Calculated properties

Ni3Cu6Ag2Au2Al6 (I4/mmm, No. 139)
functional: DFT-r2SCAN
surface energy of the lowest termination of the easiest face: 1.02 J/m²

SrY11Zn2Se10 (P4/nmm, No. 129)
functional: DFT-r2SCAN
surface energy of the lowest termination of the easiest face: 0.48 J/m²
work function of the lowest termination of the easiest face: 1.60 eV

La12MgSi5 (Immm)
functional: DFT-r2SCAN
surface energy of the lowest termination of the easiest face: 0.67 J/m²
work function of the lowest termination of the easiest face: 2.85 eV
share of Si in the easiest face as seen from above: 16 %

Sr3Nb2O7 (I4/mmm, No. 139)
functional: DFT-r2SCAN
surface energy of the lowest termination of the easiest face: 0.67 J/m²
work function of the lowest termination of the easiest face: 2.13 eV